Computed values

Q: What does rev-vdW-DF2 give for an ordered monolayer of the carboxylic acid C11H5F17O2 (R-COOH → RCOO* + ½ H2, R = 1H,1H,2H,2H-perfluorodecyl) on unfunctionalized TiN(100) (3.2 molecules per nm², 2 per cell) (remark: this kind of calculation missed its lab check; such tilts were far too large)?
A: The average angle between the molecular tails and the surface normal is 34 degrees.

Q: What does rev-vdW-DF2 give for an ordered monolayer of the phosphonic acid C4H11O3P (R-PO(OH)2 → RPO3H* + H*, R = butyl, H* on a surface anion) on unfunctionalized Cu$_2$O(111) (4.84 molecules per nm², 3 per cell) (remark: this kind of calculation missed its lab check; such tilts were far too large; a non-stoichiometric surface may be more stable; not every molecule is bonded to the surface; protons moved, so the layer isn't quite the equation's product; includes a rearrangement of the surface)?
A: The average angle between the molecular tails and the surface normal is 16.7 degrees.

Q: What does rev-vdW-DF2 give for an ordered monolayer of the carboxylic acid C5H10O2 (R-COOH → RCOO* + H*, R = butyl, H* on a surface anion) on Al$_2$O$_3$(0001) (α phase, clean surface) (3.41 molecules per nm², 2 per cell) (remark: this kind of calculation missed its lab check; such tilts were far too large; a surface atom has sunk, which raises the work function, and another form may be as low)?
A: The average angle between the molecular tails and the surface normal is 78.5 degrees.

Q: What does rev-vdW-DF2 give for an ordered monolayer of the thiol C4H10S (R-SH → RS* + ½ H2, R = butyl) on unmodified copper (100) (4.51 molecules per nm², 2 per cell) (remark: this kind of calculation missed its lab check; without the metal adatoms that real thiolates bind; such tilts were far too large)?
A: The average angle between the molecular tails and the surface normal is 41 degrees.